DFT results

- TiSb2 [I4/mcm], (101)-oriented surface, 4.3 Å slab: r2SCAN+SOC density of states within about 0.2 eV of the Fermi energy 0.859 states/eV per atom